First-principles data

crystal	symmetry	system	method	remark	result
RhSi	Pnma	P_Rh defect	PBEsol + defect scattering theory	not checked against measurements; only the initial slope, as a whole at.% may add far less	direction-averaged residual resistivity per atomic percent in the dilute limit 195 μΩ cm per at.%
NiSi	Pnma	0.2 at.% excess Si	r2SCAN + dilute-defect thermodynamics	this method missed its lab check on diffusion in compounds; a lower path may exist	effective Arrhenius activation energy at 300 °C for vacancy-mechanism diffusion along [010] via V_Ni, vacancy formation included 2.25 eV; E_a = E_f + E_m for diffusion along [010] mediated by Si antisite-vacancy pairs at 300 °C, effective value 1.93 eV
a-InGaZnO (In:Ga:Zn = 2:1:1)	-	O atom (neighbours Ga at 1.83 Å (which has 3 O), Zn at 1.93 Å (4 O), Zn at 1.99 Å (5 O); 2.6 Å from the defect) at an O vacancy holding one H (charge -1; as H on metal; the missing O was bonded to 2 In and 1 Ga; nearest metals In at 1.9 Å, Ga at 2.1 Å, In at 2.3 Å, Zn at 2.7 Å and Zn at 3.2 Å)	LAK on r2SCAN geometries	such values missed their lab check; a learned potential made the glass; it may ionize in a larger cell; metals trap two of the electrons, and in HSE06 such forms are almost never as stable as charge +1; the sign means little, as η is near 1	nuclear quadrupole coupling constant C_Q of ¹⁷O 3.36 MHz; EFG tensor asymmetry 0.98
Pca2₁ ZrO2 with 6.25% Gd on cation sites, compensated by vacancies on 1.56% of O sites	-	one Zr30Gd2O63 quasi-random supercell as a single-domain (111) film, equibiaxial strain of +2%, Voigt axes set with 1 on the long axis and 3 on the polarization vector counted from the fluorite structure	r²SCAN	not checked against measurements; functionals disagree widely	e33 -0.78 C m⁻²
low-density amorphous InGaZnO4 (5.53 g/cm³)	-	In atom (bonded to 5 O; 3.26 Å from the defect) at interstitial H (charge -1; as H on metal; nearest metals In at 1.8 Å, In at 2.0 Å, In at 3.3 Å, Zn at 3.4 Å and Ga at 3.4 Å)	HSE06 on r2SCAN geometries	such values missed their lab check, which had only other elements; a learned potential made the glass; usually not the lowest form at this charge	quadrupole coupling constant C_Q of ¹¹⁵In 267 MHz
gaseous Ru(C2Me2)(CO)3	-	name: (2-butyne)tricarbonylruthenium	ωB97X-D3(BJ)	-	Ru partial atomic charge (Hirshfeld) 0.28 e; Hirshfeld charge on the 2-butyne ligand -0.12 e; lowest Hirshfeld charge on any carbonyl ligand -0.06 e; Hirshfeld charge of the most positive CO ligand -0.05 e
monoclinic Hf0.75Zr0.25O2, space group P21/c, doped with barium (3.12% of cation sites) and containing 1.56% compensating oxygen vacancies	-	zero pressure, one Hf23Zr8BaO63 SQS	r²SCAN	not checked against measurements	computed band gap (counting any defect levels) 4.3 eV
gaseous MoCl2Br⁺	-	cation of: bromodichloromolybdenum	ωB97M-V//ωB97X-D3(BJ)	-	ground-state multiplicity 3
RhSr2	Fm-3m	r2SCAN-optimized geometry	HSE06	the lattice has imaginary phonons at 295 K in one or more functionals	product of bulk resistivity and electron mean free path, ρ₀λ, for constant mean free path 16.9 ×10⁻¹⁶ Ω m²
AlPd	P213	(201) surface, outer planes as cut: Al/Al/Pd/Pd at depths of 0.0/0.3/0.5/0.7 Å	RPBE//rev-vdW-DF2	not checked against measurements	γ_surf 1.6 J/m2
AlHf	Cmcm	-	r2SCAN + defect scattering theory	not checked against measurements	ρ_0 per at.% excess Hf (dilute limit, Hf_Al antisites) 32.7 μΩ-cm; ρ_0 per at.% excess Al (dilute limit, Al_Hf antisites) 29.7 μΩ-cm
CsCl-type IrAl(110) with an ordered adlayer of one O atom per primitive surface cell	-	primitive in-plane cell	LAK + Boltzmann transport	the same calculation in r2SCAN missed its lab check on pure metals; the layer's order was imposed; the layer has no moiré or disorder to scatter from	drift-momentum loss fraction 1 − p on electron scattering (specular = 0) 0.399; surface-scattering contribution to the resistivity–thickness product per surface, thick-film limit, averaged over current directions 19.46 μΩ cm nm; resistivity size-effect coefficient per surface, Δρ × t, thick-film limit, transport along [001] 1.10 μΩ cm nm; resistivity size-effect coefficient per surface, Δρ × t, thick-film limit, transport along [1-10] 37.61 μΩ cm nm
monoclinic ZrO2	P21/c	V_O-V_O associate, charge -1, spin 1/2, on the O site with 4 Zr at a mean 2.21 Å and the O site with 4 Zr at a mean 2.21 Å, about Ci symmetry, nucleus: Zr with 7 O at 2.03 to 2.29 Å, 3.93 Å from the atom with the most spin, mean of 2 alike	HSE06	hardly checked against measurements for such a metal; much of the isotropic part may be the PAW potential's error; the isotropic part is numerically unsure by about 3 MHz; the orbital term is left out, and may be large; the isotropic part lacks core polarization	⁹¹Zr isotropic hyperfine coupling constant -2.71 MHz
TiSi2(001) (Strukturbericht C54, clean surface)	-	C atom (in CO; bonded to O, and to Ti of the surface) of reacted CoCp(CO)2 (split into C5H5Co (on Si and Ti), CO (on Ti) and CO (on Si and Ti)), adsorbate coverage of 0.64 per nm²	RPBE ΔSCF on r2SCAN+rVV10 geometries	not checked against measurements; the thin slab distorts; the surface is metastable, as it has a lower form; other products may be lower	C 1s binding energy shift vs. C bound to O and Co in gaseous CpCo(CO)2 (adsorbate-free surface's work function added) -3.67 eV
CH2CH* → C2H2* + H* on Co(0001)	-	-	rev-vdW-DF2	-	stretched C-H bond length in the TS geometry (bond breaking) 1.22 Å; ν_imag of the transition state (magnitude, slab frozen) 165 cm-1; net Bader charge of the adsorbate at the transition state -0.66 e; E_ZPE(TS) − E_ZPE(IS) -0.07 eV
bare Ru(0001)	-	C atom (in C4H12N2Ti; bonded to 3 H and N; one of 4 alike) of the adsorbed product of the step Ti(NMe2)3* → Ti(NMe2)2* + NMe2* (earlier: Ti(NMe2)4 dissociates at its bond to NMe2), coverage 0.99 per nm²	PBEsol ΔSCF on r2SCAN+rVV10 geometries	its lab check passed, but had no case like this; the product may have lower forms	binding energy E_b of the carbon 1s level with respect to the Fermi energy after calibration to one experimental line 285.28 eV
gaseous [AlMe2(NEt2)]2	-	-	PBE0-D3(BJ)	-	permanent electric dipole moment 0.99 D; energy of the highest occupied molecular orbital -6.94 eV; computed ΔE_HOMO-LUMO 6.61 eV; zero-point vibrational energy 1119.0 kJ mol⁻¹; molar entropy under standard conditions of pressure, 298 K 669 J/(mol K); strongest infrared absorption peak, harmonic wavenumber 708 cm-1
Ir(111), with a quarter layer of O in fcc hollows (2×2)	-	surface Ir atom (bonded to 9 Ir, and to Cl of the adsorbate; 1.2 Å below the adsorbate-free surface's top heavy atom; one of 3 alike) beside reacted GeCl4 (split into ClGe (on Ir) and 3 × Cl (on Ir)), coverage 0.98 per nm²	r2SCAN on r2SCAN+rVV10 geometries	other products may be lower	ground-state QTAIM charge of Ir 0.14 e; Bader charge on Ir in the core-hole state, including the charge of the hole -0.03 e
m-phase HfO2(001) contacted on both sides by TaN(001)	-	added O atom (bonded to 5 Ta at 2.11 to 2.54 Å; in the electrode's outer plane) at O on N's site (in the electrode's outer plane) in a stack	r2SCAN ΔSCF	atoms' shifts narrowly missed their lab check; one small model of the interface; the stack has a lower, rebuilt form; the shift's zero is unsure by a few tenths of an eV	O 1s core-level shift relative to the mean binding energy 3 to 5.5 Å from the metal in defect-free monoclinic HfO2(001) 0.02 eV
W at the coincidence interface of Ir(111) with O-terminated α-quartz SiO2(0001)	-	one solute atom per 0.83 nm², matched at 13:4 surface cells, rotated by 13.9°, SiO2 strained by -0.4% and -0.4%	RPBE	the same calculation in r2SCAN missed its lab check; an idealized interface, with no sites tried inside the SiO2; the partner has distorted; the fracture surfaces are metastable; the bare oxygen-rich face may have a lower form	Rice-Wang strengthening energy per solute atom (positive = strengthening, negative = embrittling), solute remaining on the Ir surface 0.90 eV
polar Pca2₁ phase of Hf0.5Zr0.5O2 with 6.25 cat.% Sn	-	stress-free boundary conditions, one quasirandom Hf15Zr15Sn2O64 simulation cell, whole-cell polarization switching that swaps polar and spacer layers	LDA	not checked against measurements	energy of the switched state relative to the initial state, with the dopant sites unchanged 0.1 meV per formula unit; switched charge density along c divided by two (P_s) 55.3 μC/cm²
the first transition state in the aqueous cleavage of the Si-O bond of Si(OH)F2-OSiH3 (a cluster model of SiO2) by OH⁻	-	3 further explicit waters, etchant at 1 mol/L, associative path; at this point: Si-O forms and 2 H transfers	B3LYP-D4/C-PCM	-	Si–O distance to the leaving group 1.629 Å; unsigned wavenumber of the imaginary mode 194 cm-1; Si···O distance for the bond being formed 2.206 Å; bond angle between the attacking and departing groups 84 °
α-quartz SiO2	P3221	vacancy of O next to a vacancy of Si, charge -1, spin 1/2, about C1 symmetry, nucleus: O with 1 Si at 1.59 Å, with the most spin	DD-PBE0 on HSE06 geometries	-	isotropic part of the ¹⁷O hyperfine tensor -78.5 MHz; anisotropic ¹⁷O hyperfine coupling constant b (A∥ = a + 2b) -80.5 MHz; ¹⁷O quadrupole coupling constant -8.35 MHz; integrated spin magnetization in the atom's Voronoi volume 0.513 electrons
2H-WSe2	P63/mmc	Er on W's site	r2SCAN+rVV10	the spin is unsure	number of unpaired electrons outside 4f shells in charge state -2 1; number of unpaired electrons outside 4f shells in charge state -3 0.0